First-principles data

compound & space group & system & method & result \\
\hline
orthorhombic VPbO3Cl & Pca21, orthorhombic & spin-unpolarized & r2SCAN+rVV10 & formation energy -2.1 eV per atom \\
LaOF & F-43m & ion: Cu, by: interstitial, directions: 1 & r2SCAN (on a learned potential's structures, which DFT didn't relax again where its forces were small, with any size correction from that potential's own relaxations) & Cu interstitial migration barrier 2.06 eV \\
ZnTe with 10% CdTe, doped with 10^18.8 cm⁻³ P, grown at 1000 °C with anion share 0.1 & - & - & HSE (33% exact exchange) defect energies in mass action & log10 of the p-type carrier density in 1/cm³ 18.79; common logarithm of the compensating charge per cubic centimetre 17.26; chemical-potential supersaturation -0.398 eV \\
SiO2: α-quartz with 1 O and 1 P added, and 1 Si removed, in charge state +1, structure 242c0b & - & - & PBEsol & energy referenced to the starting point -2.19 eV \\